Computed values

compound & functional & formation energy from the elements [eV atom⁻¹] \\
\hline
CaAl2Si2-type BaMg2As2 & DFT-r2SCAN & -1.15 \\